Calculated properties

PBE+U gives Ca2CoTaO6 (space group P21/m, monoclinic) a formation energy of -2.93 eV per atom.